DFT results

compound	symmetry	theory	result
RaY2Si3O10	P21/m	r2SCAN meta-GGA	average QTAIM charge of Ra 1.70 e; average QTAIM charge of Y 2.31 e; average QTAIM charge of Si 3.32 e; average QTAIM charge of O -1.63 e
HoRh2B2C	I4/mmm	r2SCAN meta-GGA	atomic volume 12.2 Å^3/atom